Simulation summary

Q: What does r2SCAN+rVV10 give for an antipolar Pbca HfO2 (001) slab in vacuum (5 cation layers) (indices based on a 10.0 × 5.2 × 5.0 Å unit cell, bare surfaces) (remark: not checked against measurements)?
A: The surface stress along the 5.21 Å cell edge (tensile positive) is -1.15 N/m, the tension-positive surface stress at right angles to the cell's 5.21 Å side is 1.40 N/m and the absolute shear surface stress along the 5.21 Å lattice vector is 0.01 N/m.

Q: What does r2SCAN+rVV10 give for a slab model of the monoclinic Hf0.5Zr0.5O2 (-101) surface (P21/c, free-standing, 8 cation layers) (alternating Hf and Zr planes, 3 O per surface per 35 Å² cell replaced by 2 F each) (remark: not checked against measurements)?
A: The surface stress along the 5.21 Å cell edge (tensile positive) is -1.45 N/m, the tension-positive surface stress at right angles to the cell's 5.21 Å side is -1.32 N/m and the absolute shear surface stress along the 5.21 Å lattice vector is 0.01 N/m.

Q: What does r2SCAN+rVV10 give for an unsupported 6-cation-layer (100) slab cleaved from ferroelectric o-ZrO2 (Pca21) (polar axis along c, under +3% biaxial strain, clean surfaces) (remark: not checked against measurements; it may have no barrier to the lower form; only metastable)?
A: The surface stress along the 5.21 Å cell edge (tensile positive) is -3.04 N/m, the tension-positive surface stress at right angles to the cell's 5.21 Å side is -3.49 N/m and the absolute shear surface stress along the 5.21 Å lattice vector is 0.83 N/m.